First-principles data

## wurtzite gallium nitride (P6<sub>3</sub>mc), Li<sub>Ga</sub>–Fe<sub>Ga</sub> complex, charge -1, spin 3, about Cs symmetry, nucleus: Ga with 4 N at 1.92 to 1.95 Å, 5.23 Å from the atom with the most spin
HSE results
remark: a state with opposed spins is lower; not HSE06's ground state
C<sub>Q</sub>(⁶⁹Ga): 14.1 MHz
asymmetry parameter of the electric-field-gradient (EFG) tensor: 0.72
site spin magnetisation (Voronoi-cell integration): -0.004 electrons
l = 0 projected spin population in the atom's PAW sphere: -0.005 electrons
p-orbital spin population in the atom's PAW sphere: -0.011 electrons
d-projected spin magnetization within the atom's PAW sphere: 0.010 electrons

## m-hafnia, Sn<sub>Hf</sub>–Ca<sub>Hf</sub> complex, charge -1, spin 1/2, about C1 symmetry, nucleus: Hf with 7 O at 2.03 to 2.28 Å, 3.84 Å from the atom with the most spin
PBEsol on HSE06 geometries results
remark: this charge is never the stable one; the isotropic part lacks core polarization
isotropic hyperfine coupling constant of ¹⁷⁷Hf: -5.75 MHz
¹⁷⁷Hf dipolar HFC A<sub>dip</sub> (A∥ = A<sub>iso</sub> + 2A_dip): 1.95 MHz

## Ruddlesden-Popper phase Sr<sub>5</sub>Ti<sub>4</sub>O<sub>13</sub> with 1 Ba substituted for Sr in a cell of 2 formula units, stress-free, space group Amm2
r2SCAN+rVV10 results
remark: not checked against measurements; its symmetry isn't settled
normalized projection of the VBM onto O atoms: 0.99
Ti contribution to the conduction band minimum: 0.95

## vacant Si site near the boundary between HfO<sub>2</sub> and a Si(001) substrate, 3.0 Å into the Si from interface 2, the lower (001) face of Si against HfO2, at a site bonded to 4 Si
r²SCAN results
remark: one site in one model; one charge is only metastable; a nearby site is lower; a lower state of another sort isn't counted; not converged with the cell's size; a broken-symmetry spin state; the same calculation in HSE06 missed its lab check
trap energy E<sub>T</sub> − E<sub>V</sub> for the +1/0 transition, referenced to the Si valence band: -0.01 eV

## adsorbate-free Cu (111) facet, N atom (in NO2; bonded to 2 O) of reacted HNO3 (split into NO2 (on Cu) and OH (on Cu)), at a coverage of 1.14/nm²
RPBE ΔSCF on r2SCAN+rVV10 geometries results
remark: other products may be lower
N 1s binding energy (referenced to the Fermi level, calibrated to one measured line): 400.50 eV

## hydroxylated α-Al2O3(1-102), with 4.1 terminal OH and 4.1 bridging OH per nm², ordered monolayer of the aminosilane C22H49NSi (O-H* + R-SiMe2(NMe2) → O-SiMe2R* + HNMe2, R = octadecyl), 2.05 molecules per nm², 1 per cell
rev-vdW-DF2 results
no. of gauche bonds in tails: 0 per cell
avg. no. of bonds to substrate: 1 per molecule
bond distance between the adsorbate Si and the surface O: 1.66 angstrom

## rutile TiO2 with 1 Ca for Ti and 1 O vacancy in 8 formula units, lowest arrangement found, stress-free, space group Cm, the ideal rutile cell's axes a ≤ b
DFT-LDA results
remark: the same calculation in r2SCAN+rVV10 missed its lab check; undoped rutile TiO2 comes out much too soft
Δε<sub>soft</sub>/ε<sub>ion</sub> along a: 0.18
soft-mode dielectric strength normalised to the sum over all polar phonons (E ∥ b): 0.18

## insertion reaction SiH<sub>2</sub>I<sub>2</sub> + SiF<sub>2</sub> → SiHF<sub>2</sub>SiHI<sub>2</sub> in the gas phase
transition-state theory with Eckart tunneling on PW6B95-D3(BJ)//ωB97X-D3(BJ) results
remark: the same calculation in ωB97M-V missed its lab check on rates; may be far slower at low pressure
log₁₀[k<sub>∞</sub>(100 °C)/(cm³ molec⁻¹ s⁻¹)]: -27.7
log₁₀[k<sub>∞</sub>(200 °C)/(cm³ molec⁻¹ s⁻¹)]: -24.9
log₁₀[k<sub>∞</sub>(300 °C)/(cm³ molec⁻¹ s⁻¹)]: -23.1
log₁₀[k<sub>∞</sub>(400 °C)/(cm³ molec⁻¹ s⁻¹)]: -21.8

## aqueous Sn–N bond cleavage by H<sub>2</sub>O<sub>2</sub> (O–O bond intact) in the Sn(OH)<sub>3</sub>-NHSn(OH)<sub>3</sub> cluster model of an oxidized tin nitride surface, 3 extra explicit H2O, [etchant] = 1 M, incoming ligand coordinates to the metal first
ωB97M-V/SMD//B3LYP-D4 results
remark: this method missed its lab check; includes the metal's uptake of water; the metal may hold too few waters; forms with a further bridge, which can be much lower, were left out
electronic energy of the first transition structure (Sn–O formation accompanied by H transfer) measured from the reactants at infinite separation: -165.8 kJ mol⁻¹
relative electronic energy of transition state 2 (Sn-N scission and H transfer, separated reactants as zero): -114.9 kJ mol⁻¹
ΔE<sub>el</sub>(separated reactants → product complex): -193.7 kJ mol⁻¹

## gaseous MoSF3, name: trifluorosulfidomolybdenum
binary-encounter-Bethe (BEB) theory on G0W0 levels//ωB97X-D3(BJ) results
remark: not checked against measurements
total electron impact ionisation cross-section at 10 eV: 0.0572 Å²
total electron impact ionisation cross-section at 12 eV: 0.270 Å²
total electron impact ionisation cross-section at 15 eV: 1.16 Å²
total electron impact ionisation cross-section at 20 eV: 3.27 Å²
total electron impact ionisation cross-section at 30 eV: 6.77 Å²
total electron impact ionisation cross-section at 50 eV: 9.93 Å²

## amorphous mixed oxide of indium, gallium and zinc in the atomic proportions 5:1:3, O atom (neighbours Ga at 1.81 Å (which has 4 O), In at 2.10 Å (6 O), In at 2.27 Å (5 O); 3.37 Å from the defect) at an O vacancy (charge 0; the missing O was bonded to 4 In; nearest metals In at 1.8 Å, In at 1.9 Å, In at 1.9 Å, In at 3.6 Å and In at 3.7 Å), 1 eV broadening, energies calibrated against the measured ZnO peak
r2SCAN with a full core hole results
remark: such values missed their lab check; a learned potential made the glass
leading-edge position of the O K-edge XAS at σ<sub>abs</sub> = 0.25 Mb: 531.67 eV
centroid energy of the O K-edge absorption spectrum between 528 and 548 eV: 538.41 eV
E<sub>peak</sub> (O K-edge XAS, peak 1 of 2): 533.6 eV
position of the 2nd of 2 oxygen K-edge absorption peaks: 537.9 eV

## the reaction Pt(CH3)3(Cp)* + O* → Pt(CH2)(CH3)2(Cp)* + OH* on Pt(111)
rev-vdW-DF2 results
stretched C-H bond length in the TS geometry (bond breaking): 1.32 angstrom
H-O separation at the saddle point for the nascent bond: 1.40 angstrom
magnitude of the imaginary frequency at the transition state in the rigid-slab approximation: 1117 cm-1
Bader charge on the adsorbate in the transition state (net): -0.22 e
ΔE<sub>ZPE</sub>‡ for the forward reaction: -0.08 eV